Computed values

| compound | space group | case | theory | remark | result |
|---|---|---|---|---|---|
| free pair of neutral helium and tellurium atoms | - | lowest electronic state found, classical scattering, repulsive part of the potential, vs. center-of-mass energy | scalar-relativistic CCSD(T) | not checked against measurements | momentum-transfer cross section (at 100 eV) 1.82 Å²; momentum-transfer cross section (at 300 eV) 0.918 Å²; momentum-transfer cross section (at 1000 eV) 0.369 Å²; momentum-transfer cross section (at 3000 eV) 0.138 Å² |
| (0001) Al₀.₂₅Ga₀.₇₅N capped with Al₂O₃ | - | Ga atom (bonded to 3 N at 1.98 to 2.11 Å and 1 Ga at 2.68 Å; 1.8 Å from the defect's centre; 5.9 Å into the Al0.25Ga0.75N from the interface at the Ga face (0001) of Al0.25Ga0.75N) at an N vacancy (charge -1; 6.1 Å into the Al0.25Ga0.75N from the interface at the N face (000-1) of Al0.25Ga0.75N) in a stack | r2SCAN ΔSCF on HSE06 geometries | atoms' shifts narrowly missed their lab check; one small model of the interface; the glass has partly ordered | core-level Ga 2p binding-energy shift (relative to the same atom without the defect) -0.91 eV |
| SiC | P63mc | slip by 1/3[2-1-10] on (0001), 4H polytype, in the shuffle set, with 2×10²⁰ free electrons per cm³ | HSE06 on r2SCAN geometries | not checked against measurements | unstable stacking fault energy (relaxed only along the normal) 4270 mJ/m² |
| substitutional nitrogen impurity (N_O) in an amorphous oxide of In and Zn in the atomic ratio 1:2 | - | O site, d(O–Zn) = 1.92, 1.99, 2.06 Å and d(O–In) = 2.28 Å in the defect-free cell | DD-PBE0 | a learned potential made the glass; not checked against measurements, and a related check on crystals missed; a single hole may be bound too weakly; one site in one model | transition level below conduction band (+1/0) 0.31 eV; transition level below conduction band (0/-1) 0.67 eV; transition level above valence band (+1/0) 2.42 eV; transition level above valence band (0/-1) 2.06 eV |
| the gas-phase reaction Zr(nPr)4 → ZrH(nPr)3 + propene | - | - | transition-state theory on r2SCAN-D4//ωB97M-V | not checked against measurements; the saddle lies below the separated products | log10 of the high-pressure rate constant in s⁻¹ (200 °C) 1.6; log10 of the high-pressure rate constant in s⁻¹ (300 °C) 3.5; log10 of the high-pressure rate constant in s⁻¹ (400 °C) 4.8 |
| AlAu | P2₁/m | Al self-interstitial (Alᵢ), lattice parameter β = 92 deg | PBEsol + dilute-defect thermodynamics | not checked against measurements | effective formation energy at low temperature (stoichiometric crystal) 1.99 eV |
| SiO2 on the polar faces of 4H-SiC (model 4) | - | C atom (bonded to 1 C at 1.57 Å and 3 Si at 1.92 to 1.95 Å; 1.6 Å from the defect's centre; 1.3 Å into the 4H-SiC from the interface at the Si face (0001) of 4H-SiC) at a C dangling bond (backed by three C, a C on a Si site of the top layer) (charge 0; spin moment 1 μB; 1.1 Å into the 4H-SiC from the interface at the Si face (0001) of 4H-SiC) in a stack | HSE06 ΔSCF | atoms' shifts narrowly missed their lab check; one small model of the interface; the mean of any spin-split line | core-level C 1s binding-energy shift (relative to the mean line inside the 4H-SiC without the defect) 0.87 eV |
| elementary step cyclo[CCHCHCHCH]_ads → CHCHCHCCH_ads at the Hf/N-terminated HfN(100) surface | - | - | r2SCAN+rVV10//rev-vdW-DF2 | not checked against measurements; the program warned about an electronic state | reaction energy (each species adsorbed separately) 1.18 eV |